Computed values

| crystal | symmetry | case | theory | calculated band gap [eV] | observed |
|---|---|---|---|---|---|
| InCoNiSc | #216 | at the lattice parameters of ScIrCoIn | PBEsol | 0.0 | - |
| PbPdLa | #186 | - | WC | 0.0 | - |
| Ni2Mo | #15 | - | HSE06 | 0.0 | - |
| MoVN | #157 | - | HISS | 0.0 | - |
| Ga5PAs4 | I-4m2 | +1.6% biaxial strain in the (001) plane, other dimensions held | PBEsol | 0.4 | GaP0.2As0.8 (alloy, F-43m): band gap 1.67 eV (polycrystal, 1e+17 carriers per cm³, 300 K, direct, electroreflectance) |
| InCu5 | #12 | -3% biaxial strain parallel to (001) | r2SCAN | 0.0 | - |
| CuPdV2S4 | #164 | - | HSE06 | 0.0 | - |
| CaMg5Se6 | C2/m | at 8 GPa | DD-RSH-CAM | 3.6 | - |
| GaScN2 | #26 | at the lattice parameters of ScAlN2 | HSE06 | 2.8 | - |
| Mo2AlInO8 | #164 | +1% biaxial strain parallel to (0001) | r2SCAN | 3.3 | - |
| SnCa2GeS4 | #10 | - | evGW0@r2SCAN | 2.0 | - |
| In2AlGaSe4 | P1 | - | PBEsol+D3(BJ) | 1.0 | - |
| Fe3Cd2Si | #166 | +2.4% biaxial strain parallel to (0001) | HSE12s | 0.0 | - |
| CdCa2SeO6 | #148 | - | B3LYP | 3.5 | - |
| VHfF6 | #225 | - | PBEsol+SOC | 1.4 | - |
| ZrSi7 | #225 | - | HSEsol | 0.0 | - |